First-principles data

Task: estimate the HSE06 ΔSCF on r²SCAN+rVV10 geometries result for a surface N atom (bonded to 2 H and 2 Si; donating 2 H bonds to N; 1.4 Å below the adsorbate-free surface's top heavy atom) beside the adsorbed product of the step N-MoF5* + N2H4 → N-MoF4(NHNH2)* + HF (earlier: MoF6 binds at N-H and loses F as HF) on β-Si<sub>3</sub>N<sub>4</sub> (0001) facet functionalized with NH<sub>2</sub> at 6.0/nm² and NH at 6.0/nm² (0.67 nm⁻² coverage) (remark: its lab check passed, but had no case like this; the product may have lower forms).
Answer: core-level N 1s binding energy (from the vacuum level of the adsorbate-free surface, calibrated to one measured line) 403.18 eV and core-level N 1s binding-energy shift (relative to the substrate's own line) 2.75 eV

Task: estimate the PBEsol ΔSCF on r²SCAN+rVV10 geometries result for an N atom (in C10H26HfN3; bonded to H, C and Hf; accepting an H bond from O) of the adsorbed product of the step O-Hf(NEt2)3* → O-Hf(NHEt)(NEt2)2* + CH2=CH2 (earlier: Hf(NEt2)4 binds at O-H and loses NEt2 as HNEt2) on silanol-terminated SiO<sub>2</sub> (α-cristobalite, (101) face) with 4.9 single ≡Si–OH sites per nm² (0.61 nm⁻² coverage) (remark: its lab check passed, but had no case like this; the product may have lower forms).
Answer: core-level N 1s binding energy (from the vacuum level of the adsorbate-free surface, calibrated to one measured line) 403.19 eV